gas-phase DEA channel W(CO)3(NH3) + e⁻ → W(CO)3⁻ + NH3 by CCSD(T)//ωB97X-D3(BJ) (remark: not checked against measurements) → thermochemical threshold at 0 K -0.27 eV
B at the coincidence interface of Mo(110) with TiN(001), one solute atom per 0.84 nm², matched at 12:10 surface cells, rotated by 26.2°, TiN strained by -1.9% and -4.1% by RPBE (remark: the same calculation in r2SCAN missed its lab check; an idealized interface, with no sites tried inside the TiN; the fracture surfaces are metastable) → Δ(2γ_int) per solute atom in the Rice-Wang model, solute on the TiN fracture surface (negative = embrittling) 4.05 eV
SiC [F-43m, No. 216], uniaxial strain ⊥ (100), zero transverse strain by r²SCAN → stiffness of the softest long-wavelength acoustic mode at a tensile strain of 21% 53.0 GPa, stiffness of the softest long-wavelength acoustic mode at a tensile strain of 30% 24.9 GPa
O interstitial near the SiO2/4H-SiC(1-100) interface, 0.1 Å deep in the amorphous SiO2 measured from interface #2, number of Si bonds 3 for charge +2 e and 2 for charge -2 e by TASK (remark: one site in one model; a metastable level in HSE06; its rebonding leaves an atom further out short of a bond; the same calculation in HSE06 missed its lab check) → Fermi level above the 4H-SiC VBM at which charge states 0 and -1 have equal formation energy 2.60 eV
a-InGaZnO4 model prepared by cooling at 270 K/ps, In atom (bonded to 6 O; 3.53 Å from the defect) (the lower in coupling of 2 such) at an O vacancy with one H 2.7 Å away (charge -1; as H on metal; the missing O was bonded to 1 In, 1 Ga and 1 Zn; the metals nearest to the vacant site are In at 1.3 Å, Ga at 1.6 Å, Zn at 2.7 Å, In at 3.1 Å and Ga at 3.4 Å) by LAK on r2SCAN geometries (remark: such values missed their lab check, which had only other elements; a learned potential made the glass; metals trap two of the electrons, and in HSE06 such forms are almost never as stable as charge +1) → QCC C_Q for In-115 -227 MHz
the aqueous reaction S(O)2(OH)(OOH) + Si(OH)(GeH3)3 → H2SO4 + Si(OH)(GeH3)2(OGeH3), undissociated molecules at 1 mol/L in pure water, no explicit solvent by r2SCAN-D4/SMD//B3LYP-D4 (remark: checked against only a few measurements) → ΔG at 25 °C -449.5 kJ/mol
short-circuited Al(110)/Pca2_1-Hf0.5Zr0.5O2(001)/Al(110) heterostructure, 8 cation planes in the ordered alloy film, lattice mismatch taken up by straining the fcc aluminum, sharp-interface monodomain model, polarization relative to the cubic fluorite parent by PBEsol on r2SCAN+rVV10 geometries (remark: not checked against measurements; the electrode is strained by up to 6.9%; an electrode reconstructed) → E_z in the film (+z along the out-of-plane polarization) 2.2 MV/cm
H-saturated Ge(100)-2×1 (two H per dimer, one on each Ge), band of the rock of CH3 bonded to N (the 2nd highest in wavenumber of 3 such; 3 modes per cell) at the reacting site after the step Ge-H* + Hf(NMe2)4 → Ge-Hf(NMe2)3* + HNMe2, simulation cell of 1.3 nm² by r2SCAN+rVV10 (remark: not checked against measurements; the product may have lower forms) → surface-normal component of the infrared intensity per cell 5.2 km/mol
Si4O5N2/Si(001) interface, O atom (bonded to 2 Si at 1.63 to 1.65 Å with an angle of 168°; 5.4 Å from the defect's centre; 0.5 Å into the amorphous Si4O5N2 from the interface) at an N vacancy (charge -1; 1.6 Å into the amorphous Si4O5N2 from the interface) in a stack by HSE06 ΔSCF (remark: atoms' shifts narrowly missed their lab check; one small model of the interface) → defect-induced shift in the O 1s binding energy of the same atom -0.28 eV
reconstructed a-Si3N4 surface with NH2 and NH groups, further modified with 3.4 HCl per nm², recoil ejection of SiCl(NH2) from the surface, T = 0 K, supercell area 1.16 nm², one trajectory following a 17.62 eV outward normal recoil of the whole SiCl(NH2) species, with its Si atom 1.89 Å deeper than the topmost atom and 2 Si–N bonds to the surface by r2SCAN molecular dynamics (remark: a learned potential made the glass) → sphere-integrated magnetic moment on the SiCl(NH2) fragment after 92.47 fs 0.04 Bohr magnetons, sphere-integrated magnetic moment on the SiCl(NH2) fragment after 110.47 fs 0.00 Bohr magnetons, sphere-integrated magnetic moment on the SiCl(NH2) fragment after 127.6 fs 0.00 Bohr magnetons
palladium at the coincidence-lattice interface of molybdenum (110) with the (0001) face of β-phase Si3N4, site of lowest segregation energy, one solute atom per 1.05 nm², near-coincidence match of 15:2 surface cells, in-plane rotation 19.5°, misfit accommodated by straining Si3N4 3.6% and 1.5% by r²SCAN (remark: an idealized interface, with no sites tried inside the Si3N4) → shortest Pd-Si distance from the solute 2.32 Å, shortest Pd-Mo distance from the solute 2.62 Å, shortest Pd-N distance from the solute 3.16 Å, Bader charge of solute Pd -1.12 e, Pd solute Voronoi volume 15.8 Å^3
HfO2 [Pca21, No. 29], N replacing O, 4-coordinate O site, mean O–Hf bond length 2.18 Å, spin-only moments 1 μB (charge 0) and 0 μB (charge -1), charge 0 in a higher-lying local minimum by r²SCAN (remark: this method missed its lab check) → ε(−/0) − E_v 0.92 eV, E_c − ε(−/0) 4.02 eV